DFT results

1. (010)-oriented Cs2H5N surface [Cm], 8.8 Å thick film: r²SCAN surface energy γ 0.13 J/m2
2. (001)-oriented MgSbZr surface [P4/nmm], 14.7 Å thick film: r2SCAN+rVV10 surface energy γ 0.77 J/m2
3. (010)-oriented As2SSc6 surface [C2/m], 7.4 Å thick film: HSE06 (remark: doubtful: it includes the strain energy of another functional's geometry) surface energy γ 1.41 J/m2
4. (11-20)-oriented As2MgO6 surface [P-31m], 4.8 Å thick film: r²SCAN surface energy γ 1.33 J/m2